r²SCAN predicts that a vacant indium site near the boundary between the Al2O3 overlayer and arsenic-terminated In0.5Ga0.5As(001) (8.4 Å from interface 2 on the In0.5Ga0.5As side, lower As-terminated In0.5Ga0.5As (001) abutting Al2O3, 4×As coordination) (remark: one site in one model; shallow levels aren't counted; the defect moves or rebonds away from this site; a broken-symmetry spin state) has a stable charge with the Fermi level at the VBM of In0.5Ga0.5As of 1 e and a stable charge with the Fermi level at the CBM of In0.5Ga0.5As of -2 e.